DFT results

compound & symmetry & system & method & remark & result \\
\hline
tetragonal NiZr₂La & P4/mmm, #123 & - & BEEF-vdW & - & density of states within about 0.2 eV of the Fermi energy 1.323 states/eV per atom; average v_F 2.404 10⁵ m/s \\
tetragonal AlRh₂W & I4/mmm, #139 & at the lattice parameters of TaRh₂Al & LDA & - & density of states within about 0.2 eV of the Fermi energy 0.959 states/eV per atom; average v_F 2.811 10⁵ m/s \\
cubic Ru₂Si & Fm-3m, #225 & - & PBEsol & - & density of states within about 0.2 eV of the Fermi energy 1.104 states/eV per atom; average v_F 5.028 10⁵ m/s; isotropically averaged Drude plasma energy 7.766 eV; ρ_0λ averaged over transport directions 4.849 10⁻¹⁶ Ω m² \\
cubic In₂Cu & Fm-3m, #225 & - & BEEF-vdW & - & density of states within about 0.2 eV of the Fermi energy 0.373 states/eV per atom; average v_F 12.20 10⁵ m/s \\
orthorhombic Zn₂Pt₂IrNiTa₂ & C222, #21 & biaxial ε_∥ = +0.8%, (001) plane & r2SCAN & - & density of states within about 0.2 eV of the Fermi energy 0.588 states/eV per atom; elastic strain energy 2.367 meV/atom; average in-plane normal stress (+ tensile, − compressive) 3.242 GPa \\
NbZr2C & Cmcm & - & r²SCAN+SOC & - & density of states within about 0.2 eV of the Fermi energy 0.807 states/eV per atom \\
epsilon1-tricopper germanide & Pmmn, #59 & (010) plane strained biaxially by +3%, remaining dimensions unchanged & LDA & - & density of states within about 0.2 eV of the Fermi energy 0.295 states/eV per atom \\
Ba2Au2Sn & Immm & +1.5% biaxial strain in the (100) plane & HSE06 & - & density of states within about 0.2 eV of the Fermi energy 0.262 states/eV per atom; elastic strain energy 2.861 meV/atom; average in-plane normal stress (+ tensile, − compressive) 0.877 GPa \\
LiZr3 & Pmmn & - & WC & - & density of states within about 0.2 eV of the Fermi energy 1.055 states/eV per atom \\
tetragonal AlCu₂Ta & P4/mmm, #123 & - & PBEsol & - & density of states within about 0.2 eV of the Fermi energy 0.484 states/eV per atom; average v_F 5.957 10⁵ m/s; Hill-averaged shear modulus G_H 70.69 GPa; Hill-averaged Young's modulus 185.9 GPa; elastic modulus C11 224.5 GPa; elastic modulus C12 145.3 GPa \\
orthorhombic PdIrO₄ & Cmmm, #65 & (001) plane strained biaxially by +2.25%, remaining dimensions unchanged & r2SCAN & - & density of states within about 0.2 eV of the Fermi energy 0.341 states/eV per atom; spin polarisation of the electronic states near the Fermi level 5.11 %; largest local magnetic moment (spin contribution) 0.520 μB; elastic strain energy 15.82 meV/atom; average in-plane normal stress (+ tensile, − compressive) 9.789 GPa \\
cubic GaCuPdIr & F-43m, #216 & - & optB88-vdW & - & density of states within about 0.2 eV of the Fermi energy 0.355 states/eV per atom; average v_F 5.631 10⁵ m/s \\
cubic ZnAgPd₂ & Fm-3m, #225 & at a pressure of 8 GPa & HISS & - & density of states within about 0.2 eV of the Fermi energy 0.116 states/eV per atom \\
orthorhombic InNaS & Cmcm, #63 & - & HSE06 & - & density of states within about 0.2 eV of the Fermi energy 0.041 states/eV per atom \\
monoclinic In₃GaAs₄ & P2/m, #10 & at a pressure of 3 GPa & r2SCAN & - & density of states within about 0.2 eV of the Fermi energy 0.340 states/eV per atom \\
Ni3In & P63/mmc & -2.4% uniaxial strain along [1-100], other dimensions held & PBEsol & - & density of states within about 0.2 eV of the Fermi energy 1.123 states/eV per atom; spin polarisation of the electronic states near the Fermi level -37.08 %; largest local magnetic moment (spin contribution) 0.183 μB; elastic strain energy 6.067 meV/atom; uniaxial stress (tension positive) -6.637 GPa \\
tetragonal NbTi₂Sb & P4/mmm, #123 & - & rSCAN & - & density of states within about 0.2 eV of the Fermi energy 0.731 states/eV per atom; average v_F 3.385 10⁵ m/s \\
rhombohedral AuMg₂N & R-3m, #166 & - & PBEsol & - & density of states within about 0.2 eV of the Fermi energy 0.180 states/eV per atom; average v_F 6.067 10⁵ m/s; Hill-averaged shear modulus G_H 36.80 GPa; Hill-averaged Young's modulus 97.74 GPa; elastic modulus C11 159.6 GPa; elastic modulus C12 63.03 GPa \\
tetragonal AuPt₄ & I4/m, #87 & - & r2SCAN & - & density of states within about 0.2 eV of the Fermi energy 1.317 states/eV per atom \\
tetragonal SnAgPd₂ & P4/mmm, #123 & - & r2SCAN & - & density of states within about 0.2 eV of the Fermi energy 0.426 states/eV per atom; isotropically averaged Drude plasma energy 6.676 eV; free-carrier plasma energy in the ab plane 7.064 eV; bare c-axis plasma frequency ω_p,c 5.822 eV; ρ_0λ averaged over transport directions 9.448 10⁻¹⁶ Ω m²; product of resistivity and electron mean free path in the ab plane 8.845 10⁻¹⁶ Ω m² \\
Pb2ZnSnTe4 & R3m & - & PBEsol & - & density of states within about 0.2 eV of the Fermi energy 0.132 states/eV per atom \\
rhombohedral Pt₂W₃Mo₃ & R32, #155 & - & AM05 & doubtful & density of states within about 0.2 eV of the Fermi energy 0.957 states/eV per atom \\
monoclinic MoSTe & C2/m, #12 & at the lattice parameters of HfSTe & HSE06 & - & density of states within about 0.2 eV of the Fermi energy 0.416 states/eV per atom; spin polarisation of the electronic states near the Fermi level 88.19 %; largest local magnetic moment (spin contribution) 2.075 μB \\
tetragonal CdPd₂Pt & P4/mmm, #123 & - & PBEsol & - & density of states within about 0.2 eV of the Fermi energy 0.911 states/eV per atom; average v_F 3.704 10⁵ m/s; Hill-averaged shear modulus G_H 47.78 GPa; Hill-averaged Young's modulus 132.1 GPa; elastic modulus C11 228.8 GPa; elastic modulus C12 151.0 GPa \\